Simulation summary

## orthorhombic Rb$_2$Tl$_2$Br$_5$ (space group Ima2)
r2SCAN+rVV10 results
Rb 4p orbital occupancy per atom: 6.0
occupied Rb 4p band center relative to the Fermi level: -10.90 eV
Tl 6s orbital occupancy per atom: 1.7
occupied Tl 6s band center relative to the Fermi level: -4.76 eV
Tl 6p orbital occupancy per atom: 1.0
Br 4p orbital occupancy per atom: 5.5

## monoclinic Ni$_8$Al$_2$Sn (space group C2/m)
r²SCAN results
Sn 5p orbital occupancy per atom: 3.0
occupied Sn 5p band center relative to the Fermi level: -4.51 eV

## orthorhombic LaMg$_2$Ga (space group Cmcm)
r²SCAN results
Ga 4p orbital occupancy per atom: 3.3
occupied Ga 4p band center relative to the Fermi level: -1.95 eV

## La5Zn2Ga5 (space group C2/m)
r²SCAN results
La 5d orbital occupancy per atom: 2.2
occupied La 5d band center relative to the Fermi level: -1.68 eV
La 4f orbital occupancy per atom: 0.1
occupied La 4f band center relative to the Fermi level: -1.06 eV
Zn 3d orbital occupancy per atom: 9.9
occupied Zn 3d band center relative to the Fermi level: -7.36 eV

## tetragonal PbBiO$_2$At (space group I4mm)
r²SCAN results
Pb 6s orbital occupancy per atom: 1.8
barycentre of the filled part of the Pb 6s band referenced to the valence band edge E$_v$: -6.33 eV
Pb 6p orbital occupancy per atom: 1.1
barycentre of the filled part of the Pb 6p band referenced to the valence band edge E$_v$: -3.18 eV
Bi 6s orbital occupancy per atom: 1.8
barycentre of the filled part of the Bi 6s band referenced to the valence band edge E$_v$: -9.48 eV

## orthorhombic MgZn$_2$CrN$_4$ (space group Pmn2$_1$)
r²SCAN results
Zn 3d orbital occupancy per atom: 9.9
barycentre of the filled part of the Zn 3d band referenced to the valence band edge E$_v$: -5.77 eV
Cr 3d orbital occupancy per atom: 4.2
barycentre of the filled part of the Cr 3d band referenced to the valence band edge E$_v$: -3.63 eV
N 2p orbital occupancy per atom: 4.5
barycentre of the filled part of the N 2p band referenced to the valence band edge E$_v$: -2.84 eV

## C14H15BrClN3O3 (space group P-1)
r2SCAN+rVV10 results
N 2p orbital occupancy per atom: 2.9
barycentre of the filled part of the N 2p band referenced to the valence band edge E$_v$: -5.79 eV
Br 4p orbital occupancy per atom: 4.9
barycentre of the filled part of the Br 4p band referenced to the valence band edge E$_v$: -3.44 eV
Cl 3p orbital occupancy per atom: 5.0
barycentre of the filled part of the Cl 3p band referenced to the valence band edge E$_v$: -4.38 eV

## orthorhombic Sc$_4$NbN$_5$ (space group Immm)
r²SCAN results
Sc 3d orbital occupancy per atom: 1.5
occupied Sc 3d band center relative to the Fermi level: -3.97 eV
Nb 4d orbital occupancy per atom: 3.3
occupied Nb 4d band center relative to the Fermi level: -4.16 eV
N 2p orbital occupancy per atom: 4.2
occupied N 2p band center relative to the Fermi level: -4.27 eV